First-principles data

Compound; Symmetry; Method; Result
Mo2InCsO8; P-3m1; HSE06+BSE; "binding energy of the lowest direct exciton 2.505 eV; energy of the lowest bright exciton 3.975 eV; refractive index at 589 nm with excitons 1.789"
Ga3N2Sb; R32; rVV10; hole mass (harmonic mean over directions) 1.787 m_e
Pt2Cu3Ti5; P3m1; PET-OMat-S (machine-learned potential); formation energy -0.15 eV per atom
LaAsSb; P4/nmm; PBEsol; density of states within about 0.4 eV of the Fermi level 0.681 states/eV per atom